Computed values

crystal & symmetry & theory & remark & formation energy per atom [eV atom⁻¹] \\
\hline
CCoFe₂La & P4/mmm, no. 123 & rVV10 & doubtful: it includes the strain energy of another functional's geometry & 0.16 \\
Al₃CoNb₂ & Cmmm, no. 65 & DFT-LDA & doubtful: it includes the strain energy of another functional's geometry & -0.27 \\
Cd₆MgS₇ & R3m, no. 160 & r²SCAN & - & -0.92 \\
Fe₃V & Pm3̄m, no. 221 & RPA@PBEsol & doubtful: it includes the strain energy of another functional's geometry & -0.01 \\
Ba2AuN & R3m & MS-B86bl & - & -0.49 \\
Cs2PbHfSe4 & P2/m & HSE & - & -1.24 \\
Mn₂Nb₅ & I4/mmm, no. 139 & SevenNet-0 (machine-learned potential) & - & 0.02 \\
PbHfN2 & P4/nmm & vdW-DF-cx & - & -1.07 \\